Simulation summary

Crystal & Symmetry & Functional & Result \\
\hline
Po1 Se2 & Pnnm, #58 & r2SCAN+rVV10 & formation energy 0.04 eV per atom \\
Au3 H7 Li2 V8 & I4̄m2, #119 & DFT (r2SCAN) & atomic volume 10.4 Å³ per atom \\
huntite-type YGa3(BO3)4 & R32 & DFT (r2SCAN) & ρ 4.61 g/cm^3; decomposition energy (negative if stable) 4 meV/atom; cohesive energy 6.14 eV per atom \\
Al3 Cs1 O5 & C2/c, #15 & DFT (r2SCAN) & atomic volume 16.4 Å³ per atom \\